PBE gives SnGe2Si3N8 (Pm) (remark: doubtful: it includes the strain energy of another functional's geometry) an E_form of -0.47 eV per atom. GW (G₀W₀@PBE) predicts that B1 rubidium chloride has a calculated E_gap of 7.78 eV. In the lab, RbCl (Fm-3m) shows a band gap of 8.2 eV (NaCl type). HSE06@PBE gives yttrium orthoaluminate (R32) ((0001)-plane biaxial strain: +1%) a calculated direct band gap of 5.830 eV. rigid-ion Morse (force field) predicts that Cu2ZnSnO4 (P-3m1) (biaxially strained by -1.5% in the (0001) plane, cell otherwise fixed) has a strain energy of 4.543 meV/atom and a half-trace of the in-plane stress tensor (compression negative) of -3.808 GPa.